First-principles data

When a nonpolar o-phase (Pbcn) ZrO$_2$ (110) film with 4 layers of metal ions and vacuum on both sides (indices for (a, b, c) = (5.0, 5.6, 5.2) Å, 2 H$_2$O(ads) per 39 Å² on each side) is calculated with PBEsol on r²SCAN+rVV10 geometries (remark: the same calculation in r2SCAN+rVV10 missed its lab check; the Pbcn crystal isn't quite a minimum; the bare film is only metastable; it may have no barrier to the lower form; only metastable), the energy change from the bare film (per H2O taken up, negative if favorable) is -1.669 eV.
We ran one-shot HSE06 on r²SCAN+rVV10 orbitals and geometries on an unsupported 8-cation-layer (011) slab cleaved from ferroelectric o-HfO$_2$ (Pca21) (bulk P along [001], HF surface density of 3 per 37 Å² on each of the two faces) (remark: not checked against measurements; includes the effect of the field from its faces' net charge; the bare film is only metastable) and found that its energy change from the bare film (per HF taken up, negative if favorable) is -1.869 eV.
When an unsupported 6-cation-layer (100) slab cleaved from ferroelectric o-Hf$_{0.5}$Zr$_{0.5}$O$_2$ (Pca21) (polar axis along c, alternating Hf and Zr planes, 1 HCl adsorbed per 26 Å² surface cell on each side) is calculated with PBEsol on r²SCAN+rVV10 geometries (remark: not checked against measurements; the bare film is only metastable), the energy change from the bare film (per HCl taken up, negative if favorable) is -1.604 eV.